First-principles data

titanium(III) phosphide [Fm-3m], neutral titanium vacancy (V(Ti)), 32-atom cell | PBEsol | average outward relaxation of the first-neighbor shell around the defect -0.091 Å | largest atomic shift in the host crystal 0.091 Å
Al3InO6 [R3], neutral oxygen vacancy (V(O)) (4-fold site), 40-atom cell | PBEsol | average outward relaxation of the first-neighbor shell around the defect -0.053 Å | largest atomic shift in the host crystal 0.516 Å
MgScGaO4 [R3m], neutral O vacancy (next to 1 Mg and 3 Sc), 28-atom cell | PBE | average outward relaxation of the first-neighbor shell around the defect 0.000 Å | largest atomic shift in the host crystal 0.233 Å
HgCd5S6 [P3m1], neutral cadmium vacancy (V(Cd)) (site 4 of 5), 36-atom cell | PBEsol | average outward relaxation of the first-neighbor shell around the defect -0.134 Å | largest atomic shift in the host crystal 0.222 Å